When beryllium diffusing interstitially in zinc blende beryllium selenide (ion charge: 2, path: the easiest) is calculated with r2SCAN on a learned potential's paths, the migration barrier is 0.64 eV. We ran r2SCAN with HSE06 band edges on a substitutional chromium impurity at the zinc site in ordered ZnSiAs0.5P1.5 [C2] and found that its unpaired electrons (charge +1) is 3, its unpaired electrons (charge 0) is 4 and its unpaired electrons (charge -1) is 5. We ran r2SCAN meta-GGA on the (110) face of RuAl6 [Cmcm] (outermost layer Al, subsurface 2 Al) and found that its surface energy is 1.40 J/m2. When a neutral As vacancy in Al4Sb3As [P-43m] (As-rich) is calculated with r2SCAN+rVV10, the defect formation energy is 4.65 eV.